Simulation summary

Pb<sub>2</sub>YTaO<sub>6</sub> (C2/m, No. 12) by r2SCAN shifted to the HSE06 gap → index of refraction along b at a wavelength of 589 nm 2.41, principal index of refraction at λ = 589 nm with vibration direction 22° from c 2.42, refractive index at 589 nm for light polarized at 13° to a 2.47
Cd<sub>3</sub>O<sub>2</sub> (Cc, No. 9) by r2SCAN shifted to the HSE06 gap → index of refraction along b at a wavelength of 589 nm 3.24, refractive index at 589 nm for light polarized at 39° to a 3.44, principal index of refraction at λ = 589 nm with vibration direction 20° from c 4.04
Sr<sub>3</sub>Fe<sub>2</sub>TeO<sub>9</sub> (P-3c1, No. 165) by r2SCAN+U shifted to the HSE06 gap → ordinary index n<sub>o</sub> at 589 nm (E ⊥ c) 2.13, refractive index for 589 nm light polarised parallel to the c-axis 2.09
LiMn<sub>2</sub>O<sub>2</sub>(PO<sub>4</sub>)<sub>2</sub> (P1, No. 1) by r2SCAN+U shifted to the HSE06 gap → refractive index at 589 nm for light polarized at 17° to a 2.12, principal refractive index at 589 nm approximately along b* 2.16, principal index of refraction at λ = 589 nm with vibration direction 3° from c 2.62
RbKNaF<sub>4</sub> (Cmc2<sub>1</sub>, No. 36) by r2SCAN shifted to the HSE06 gap → refractive index n<sub>a</sub> at 589 nm 2.50, index of refraction along b at a wavelength of 589 nm 2.12, refractive index for 589 nm light polarised parallel to the c-axis 1.56
Na<sub>2</sub>Li<sub>2</sub>SrBi<sub>2</sub> (R-3m, No. 166) by r2SCAN+rVV10 shifted to the HSE06 gap → ordinary index n<sub>o</sub> at 589 nm (E ⊥ c) 4.11, refractive index for 589 nm light polarised parallel to the c-axis 4.48
Sr2FeNbO6 (P4/mmm) by r2SCAN+U shifted to the HSE06 gap → ordinary index n<sub>o</sub> at 589 nm (E ⊥ c) 2.24, refractive index for 589 nm light polarised parallel to the c-axis 2.25
Ba<sub>2</sub>Ni<sub>2</sub>ClF<sub>7</sub> (P2<sub>1</sub>/m, No. 11) by r2SCAN+U shifted to the HSE06 gap → index of refraction for 589 nm light polarized perpendicular to the bc-plane 1.61, index of refraction along b at a wavelength of 589 nm 1.62, refractive index for 589 nm light polarised parallel to the c-axis 1.66
CsCmTe<sub>2</sub> (R-3m, No. 166) by r2SCAN+rVV10 shifted to the HSE06 gap → ordinary index n<sub>o</sub> at 589 nm (E ⊥ c) 3.05, refractive index for 589 nm light polarised parallel to the c-axis 2.66
EuHAt (P4/nmm, No. 129) by r2SCAN+rVV10 shifted to the HSE06 gap → ordinary index n<sub>o</sub> at 589 nm (E ⊥ c) 2.35, refractive index for 589 nm light polarised parallel to the c-axis 2.33
CsAg<sub>2</sub>AlF<sub>6</sub> (R-3, No. 148) by r2SCAN shifted to the HSE06 gap → ordinary index n<sub>o</sub> at 589 nm (E ⊥ c) 1.55, refractive index for 589 nm light polarised parallel to the c-axis 1.54
Na<sub>3</sub>Ca<sub>2</sub>TaO<sub>6</sub> (C2/m, No. 12) by r2SCAN shifted to the HSE06 gap → refractive index along c* at a wavelength of 589 nm 1.80, index of refraction along b at a wavelength of 589 nm 1.85, refractive index n<sub>a</sub> at 589 nm 1.86